Calculated properties

When the (101) surface of HfWO4 (P4/mmm) (11.5 Å film) is calculated with PBE (remark: doubtful: it includes the strain energy of another functional's geometry), the surface energy is 0.96 J/m².

When the Sb(W) defect in trigonal MoWSe4 (P-3m1) (1 in 6) is calculated with PBE+D3(BJ), the lattice constant a is 3.324 Å, the lattice constant c is 25.46 Å, the mean distance from the doped site to its 6 nearest neighbours is 2.729 Å and the change in volume per atom is 2.422 %.

We ran PBEsol on a (010) slab of monoclinic InGa4P3As2 (Cm) (4.0 Å film) and found that its surface energy is 0.59 J/m².

We ran PBEsol on triclinic Ta2NbW3C5 (P1) and found that its volume is 11.4 Å³ per atom.

When InAlO3 (R-3c) is calculated with MACE-MPA-0 (machine-learned potential), the elastic constant C44 is 77.73 GPa, the highest zone-centre vibration of the computed cell is 667.2 cm⁻¹, the Poisson's ratio (Hill average) is 0.371, the longitudinal speed of sound in a polycrystal is 6.275 km/s, the transverse speed of sound in a polycrystal is 2.843 km/s and the elastic Debye temperature is 439.3 K.

We ran PET-MAD-S 1.6 (machine-learned potential) on a (100) slab of orthorhombic TaNbCTe (Imm2) (9.6 Å film) and found that its surface energy is 0.99 J/m².

When a (101) slab of tetragonal CsMn2P2 (I4/mmm) (7.4 Å film) is calculated with PBE, the work function is 3.62 eV.

We ran PBE on Si3Ge (Imm2) and found that its theoretical widest gap near the Fermi level is 0.299 eV and its theoretical gap between filled and empty levels is 0.299 eV.

When Rb2Au2ICl5 (P1) is calculated with PET-OMat-S+D3(BJ) (machine-learned potential), the bulk modulus is 14 GPa.

We ran PBE+D3 on a (100) slab of lautite (CuAsS) (22.3 Å film) and found that its theoretical band gap is 0.00 eV.

We ran optB88-vdW on monoclinic Pb2Ge2Se3Te3 (Cm) (remark: doubtful: it includes the strain energy of another functional's geometry) and found that its energy of formation is -0.12 eV per atom.

We ran PBE on a (11-20) slab of rhombohedral Cu2PBr (R3m) (3.6 Å film) and found that its surface energy is 0.21 J/m².

When tetragonal YRu2Si2 (I4/mmm) is calculated with r2SCAN, the density of states within about 0.2 eV of the Fermi level is 0.458 states/eV per atom.

We ran PW91 on a (10-10) slab of trigonal MgNi2O3 (P-3m1) (7.7 Å film) and found that its theoretical band gap is 0.00 eV.

We ran PBE on a sheet of Al2Ga2Te2SeS (remark: doubtful) and found that its electron affinity is 4.09 eV.

We ran PBEsol on a (110) slab of cubic C (Fd-3m) (15.1 Å film, hydrogen-capped) and found that its ionization potential is 2.97 eV.